Within DFT (r2SCAN), SnCuZr (#62) is found to have an interband ε2 (3 eV) of 15 and an interband ε2 (5 eV) of 11.
CuSrP (#194) was studied in DFT (r2SCAN), where its interband ε2 (3 eV) equals 11 and its interband ε2 (5 eV) equals 6.6.
ordered Ba0.5Ca0.5Pt4B (#191) was studied in DFT (r2SCAN), where its interband ε2 (3 eV) equals 13 and its interband ε2 (5 eV) equals 4.7.
ZnAuRhHf (#119) was studied in DFT (r2SCAN), where its interband ε2 (3 eV) equals 17 and its interband ε2 (5 eV) equals 12.
Within DFT (r2SCAN), ZnRu2Ca2 (#71) is found to have an interband ε2 (3 eV) of 14 and an interband ε2 (5 eV) of 4.1.
AlAg2Ca8 (#12) was studied in DFT (r2SCAN), where its interband ε2 (3 eV) equals 2.9 and its interband ε2 (5 eV) equals 2.8.
Within r2SCAN+rVV10, InAg2SiTe4 (#42) is found to have an interband ε2 (3 eV) of 7.0 and an interband ε2 (5 eV) of 9.0.
Within DFT (r2SCAN), Al2InMg5 (#140) is found to have an interband ε2 (3 eV) of 6.7 and an interband ε2 (5 eV) of 1.4.
Within DFT (r2SCAN), BaPd2As2 (I4/mmm) is found to have an interband ε2 (3 eV) of 9.4 and an interband ε2 (5 eV) of 7.5.
Y5AuZn2 (I4/mcm) was studied in DFT (r2SCAN), where its interband ε2 (0.5 eV) equals 89, its interband ε2 (0.75 eV) equals 51, its interband ε2 (1 eV) equals 41, its interband ε2 (1.25 eV) equals 36, its interband ε2 (1.5 eV) equals 27 and its interband ε2 (2 eV) equals 12.
Within DFT (r2SCAN), AgIrSr2N (#123) is found to have an interband ε2 (3 eV) of 8.3 and an interband ε2 (5 eV) of 2.9.
ZrPdAgAl (F-43m) was studied in DFT (r2SCAN), where its interband ε2 (0.5 eV) equals 13, its interband ε2 (0.75 eV) equals 30, its interband ε2 (1 eV) equals 34, its interband ε2 (1.25 eV) equals 28, its interband ε2 (1.5 eV) equals 22 and its interband ε2 (2 eV) equals 12.
Ni2CaSi3 (#12) was studied in DFT (r2SCAN), where its interband ε2 (0.5 eV) equals 62, its interband ε2 (0.75 eV) equals 48, its interband ε2 (1 eV) equals 36, its interband ε2 (1.25 eV) equals 23, its interband ε2 (1.5 eV) equals 18 and its interband ε2 (2 eV) equals 17.
Within DFT (r2SCAN), HfSe (#187) is found to have an interband ε2 (3 eV) of 15 and an interband ε2 (5 eV) of 8.2.
NbTi4B6 (#65) was studied in DFT (r2SCAN), where its interband ε2 (0.5 eV) equals 43, its interband ε2 (0.75 eV) equals 31, its interband ε2 (1 eV) equals 27, its interband ε2 (1.25 eV) equals 25, its interband ε2 (1.5 eV) equals 25 and its interband ε2 (2 eV) equals 20.
Within DFT (r2SCAN), GaAu8Sc2 (#71) is found to have an interband ε2 (3 eV) of 10 and an interband ε2 (5 eV) of 7.2.
Within DFT (r2SCAN), MnPt6Cu (Fm-3m) is found to have an interband ε2 (3 eV) of 12 and an interband ε2 (5 eV) of 5.3.
Within r2SCAN+rVV10, Au3La4Sb8 (#115) is found to have an interband ε2 (0.5 eV) of 35, an interband ε2 (0.75 eV) of 28, an interband ε2 (1 eV) of 18, an interband ε2 (1.25 eV) of 14, an interband ε2 (1.5 eV) of 12 and an interband ε2 (2 eV) of 17.
Within DFT (r2SCAN), ZnPtRhY (#216) is found to have an interband ε2 (0.5 eV) of 62, an interband ε2 (0.75 eV) of 39, an interband ε2 (1 eV) of 42, an interband ε2 (1.25 eV) of 30, an interband ε2 (1.5 eV) of 15 and an interband ε2 (2 eV) of 15.
AlAg4La (#65) was studied in DFT (r2SCAN), where its interband ε2 (3 eV) equals 6.0 and its interband ε2 (5 eV) equals 6.5.
Within DFT (r2SCAN), AlNiY (#57) is found to have an interband ε2 (3 eV) of 11 and an interband ε2 (5 eV) of 7.0.
Within DFT (r2SCAN), AlPd4La2Si3 (#115) is found to have an interband ε2 (0.5 eV) of 90, an interband ε2 (0.75 eV) of 45, an interband ε2 (1 eV) of 26, an interband ε2 (1.25 eV) of 16, an interband ε2 (1.5 eV) of 14 and an interband ε2 (2 eV) of 13.
Within DFT (r2SCAN), AgPdCaSr (#216) is found to have an interband ε2 (3 eV) of 6.1 and an interband ε2 (5 eV) of 2.9.
Within r2SCAN+rVV10, Sn3AsTe2 (I4/mmm) is found to have an interband ε2 (3 eV) of 15 and an interband ε2 (5 eV) of 3.0.
In2ZnMgLa (#119) was studied in DFT (r2SCAN), where its interband ε2 (3 eV) equals 14 and its interband ε2 (5 eV) equals 5.5.
Within DFT (r2SCAN), Ni3Ta2Si (#166) is found to have an interband ε2 (3 eV) of 15 and an interband ε2 (5 eV) of 11.
Within DFT (r2SCAN), ZnPtPdLa (#160) is found to have an interband ε2 (3 eV) of 12 and an interband ε2 (5 eV) of 6.6.
Zn10AgY (#47) was studied in DFT (r2SCAN), where its interband ε2 (3 eV) equals 17 and its interband ε2 (5 eV) equals 4.9.
Within DFT (r2SCAN), rock-salt DyAs is found to have an interband ε2 (0.5 eV) of 1.5, an interband ε2 (0.75 eV) of 1.2, an interband ε2 (1 eV) of 8.3, an interband ε2 (1.25 eV) of 11, an interband ε2 (1.5 eV) of 13 and an interband ε2 (2 eV) of 10.
Sn3Zn4AuSr2 (#115) was studied in DFT (r2SCAN), where its interband ε2 (3 eV) equals 16 and its interband ε2 (5 eV) equals 5.8.
Within DFT (r2SCAN), Cu2NiGe (I4/mmm) is found to have an interband ε2 (0.5 eV) of 15, an interband ε2 (0.75 eV) of 14, an interband ε2 (1 eV) of 25, an interband ε2 (1.25 eV) of 27, an interband ε2 (1.5 eV) of 26 and an interband ε2 (2 eV) of 14.
OsNiLuSi2 (#119) was studied in DFT (r2SCAN), where its interband ε2 (0.5 eV) equals 31, its interband ε2 (0.75 eV) equals 32, its interband ε2 (1 eV) equals 33, its interband ε2 (1.25 eV) equals 29, its interband ε2 (1.5 eV) equals 23 and its interband ε2 (2 eV) equals 19.